{"compound": "Li2B2Se5", "space_group": "C2/c", "method": "r²SCAN", "shear modulus [GPa]": 32, "Young's modulus E [GPa]": 78}
{"compound": "TiNbMn4", "space_group": "P63mc", "system": "non-spin-polarized", "method": "r²SCAN", "density [g/cm3]": 7.90, "atomization energy per atom [eV atom⁻¹]": 3.92, "D(E_F) [per eV per atom]": 1.551}
{"compound": "AlMoO4", "space_group": "Cmmm", "method": "r²SCAN", "average volume per atom [A^3/atom]": 9.9}
{"compound": "ordered K0.5Na0.5Mn2AsTe", "space_group": "Amm2", "method": "r2SCAN+rVV10", "maximum on-site magnetic moment [μB]": 4.00, "saturation magnetic polarisation J_s [T]": 0.00, "ferromagnetic stabilization energy relative to the lowest competing magnetic order [meV per magnetic atom]": -419}
{"compound": "ZrAsTe", "space_group": "Immm", "method": "r2SCAN+rVV10", "density [g/cm3]": 6.85, "energy above the convex hull of competing phases [meV atom⁻¹]": -13, "atomization energy per atom [eV atom⁻¹]": 4.89, "D(E_F) [per eV per atom]": 0.11}
{"compound": "ordered Sc1.5In1.5NOF10", "space_group": "P1", "method": "r²SCAN", "ion-clamped dielectric constant (r²SCAN)": 2.32}
{"compound": "Sr4CaFe5O15", "space_group": "P4/m", "method": "r²SCAN", "incompressibility [GPa]": 159}
{"compound": "Mg2(CH2O2N)(BO3)", "space_group": "Ama2", "system": "(011)-oriented surface", "method": "r2SCAN+rVV10", "surface energy [J/m²]": 0.77}
{"compound": "Cu3MgO4", "space_group": "P-43n", "method": "r2SCAN+U", "magnetic moment per atom [Bohr magnetons per atom]": 0.00}
{"compound": "Nb3Mn", "space_group": "Pm-3n", "method": "r²SCAN", "average volume per atom [A^3/atom]": 17.2}
{"compound": "Co2NbMoS6", "space_group": "P3m1", "method": "r2SCAN+rVV10", "enthalpy of formation [eV atom⁻¹]": -0.81}
{"compound": "Ag3InGeO5", "space_group": "Pna21", "method": "r²SCAN", "average volume per atom [A^3/atom]": 15.0}
{"compound": "HgBH3Te", "space_group": "I-4", "method": "r2SCAN+rVV10", "enthalpy of formation [eV atom⁻¹]": 0.00}
{"compound": "FeCo4Pt2Ga", "space_group": "Amm2", "method": "r²SCAN", "maximum on-site magnetic moment [μB]": 3.16, "saturation magnetic polarisation J_s [T]": 1.22, "abs(P(E_F)) [%]": 70, "ferromagnetic stabilization energy relative to the lowest competing magnetic order [meV per magnetic atom]": 22}
{"compound": "Cs8MoAs14O4", "space_group": "C2", "system": "(011) surface", "method": "r2SCAN+rVV10", "remark": "perhaps lowered by a distortion", "surface energy [J/m²]": 0.20}
{"compound": "Sc2TaS5", "space_group": "P-3", "method": "r2SCAN+rVV10", "magnetic moment per atom [Bohr magnetons per atom]": 0.00}
{"compound": "Cu2Sn2O5", "space_group": "P1", "method": "r2SCAN+rVV10", "density [g/cm3]": 6.67, "energy above the convex hull of competing phases [meV atom⁻¹]": 81, "atomization energy per atom [eV atom⁻¹]": 4.67, "D(E_F) [per eV per atom]": 0.06}
{"compound": "NaMoSi2O6", "space_group": "P-1", "method": "r²SCAN", "average volume per atom [A^3/atom]": 11.0}
{"compound": "SrHf2CoP4", "space_group": "P21/m", "method": "r²SCAN", "density [g/cm3]": 6.59, "energy above the convex hull of competing phases [meV atom⁻¹]": 152, "atomization energy per atom [eV atom⁻¹]": 5.14, "D(E_F) [per eV per atom]": 0.28}
{"compound": "Mg5ZnTi4V2N12", "space_group": "C2/m", "method": "r²SCAN", "magnetic moment per atom [Bohr magnetons per atom]": 0.00}
{"compound": "Y2Mg3As2N2", "space_group": "R-3m", "method": "r2SCAN+rVV10", "average volume per atom [A^3/atom]": 17.4}
{"compound": "LaMn2N2(01-11) slab", "space_group": "P-3m1", "method": "r²SCAN", "WF [eV]": 2.33}
{"compound": "KCu2Ni2S3", "space_group": "P4mm", "system": "double counting: fixed, bands: r2scan, kelvin: 600", "method": "r2SCAN+DMFT at 600 K with a fixed double counting, paramagnetic", "energy gap from paramagnetic DMFT [eV]": 0.0, "DFT+DMFT mass enhancement factor": 1.50, "γ_DMFT per f.u. [mJ/(mol K²)]": 20.2, "largest long-time local moment (z component, paramagnetic DMFT) [μB]": 0.20, "largest instantaneous local magnetic moment along one axis from DMFT [μB]": 1.02}
{"compound": "AgAlI4", "space_group": "I-4", "method": "derived from r2SCAN and from the RPA on the volume (on r2SCAN's orbitals)", "RPA contraction [%]": 6.9}